rhombohedral InAlPAs (R3m) (biaxial ε_∥ = +1%, (0001) plane) was studied in PBEsol, where its strain energy equals 2.083 meV per atom and its mean in-plane stress σ_∥ (positive = tensile) equals 1.437 GPa. Cs2CdS2 (Ibam) was studied in r²SCAN, where its E_form equals -1.22 eV atom⁻¹. rhombohedral Sb2ScAlO6 (R3m) was studied in revPBE0, where its calculated lowest direct bandgap equals 5.238 eV. tetragonal strontium trisulfide (P-421m) was studied in PBEsol, where its conduction-band effective mass equals 0.54 m0.